Simulation summary

orthorhombic LaTiNO2 (Pmma, no. 51), at a pressure of 15 GPa by r2SCAN meta-GGA -> hole mass (harmonic mean over directions) 0.477 m_e